Ca4YScTe6 (C2/m)
functional: MACE-MPA-0 (machine-learned potential)
formation energy from the elements: -1.50 eV/atom

CdHfF6 (Fm-3m), at 16 GPa
functional: DFT-LDA
⟨ε∞⟩: 2.165
mean long-wavelength refractive index: 1.471
ne − no: 0.000

Rb4BeAs2 (R-3m)
functional: r2SCAN meta-GGA
calculated Eg^dir: 1.243 eV

MgZnHg4Se4Te2 (Cm)
functional: r2SCAN meta-GGA
lattice constant a: 7.563 Å
lattice parameter b: 13.14 Å
unit cell dimension c: 7.156 Å
ρ: 6.831 g/cm³
mean NN distance: 2.595 Å
β angle of the conventional unit cell: 90.18 degrees

LiVSe3 (Cm)
functional: r2SCANh
calculated E_gap: 1.32 eV

ordered In0.5Al0.5MoO4 (P-3m1)
functional: vdW-DF2
Hill shear modulus: 18.49 GPa
Young's modulus (Voigt–Reuss–Hill average): 49.03 GPa
elastic stiffness constant C11: 104.2 GPa
elastic stiffness constant C12: 78.39 GPa
elastic stiffness constant C13: 24.88 GPa

CsGaSe2-mC16, fixed CsAlSe2 cell
functional: r2SCAN meta-GGA
remark: without LO-TO splitting
ω_max(Γ): 292 cm^-1

FeIn3 (P4_2/mnm)
functional: GGA-PBEsol
lowest zone-center optical phonon frequency (negative if imaginary): 45.56 cm^-1

La2Hf2O7 (C2/m)
functional: r2SCAN meta-GGA
volume: 17.9 Å^3/atom

MoN2 (P-6m2), +2.25% biaxial strain in the (0001) plane
functional: r2SCAN meta-GGA
E_strained − E_unstrained: 18.83 meV per atom
mean in-plane stress (negative in compression): 13.79 GPa

TaW7 (P4/mmm)
functional: MACE-MPA-0 (machine-learned potential)
Hill shear modulus: 141.8 GPa
Young's modulus (Voigt–Reuss–Hill average): 375.9 GPa
elastic stiffness constant C11: 540.3 GPa
elastic stiffness constant C12: 288.6 GPa
elastic stiffness constant C13: 246.8 GPa
elastic stiffness constant C33: 578.8 GPa

GaAlS2Se (Cm), (100) plane strained biaxially by +1%
functional: r2SCAN+D3(BJ)-ATM
⟨ε∞⟩: 5.231
mean long-wavelength refractive index: 2.287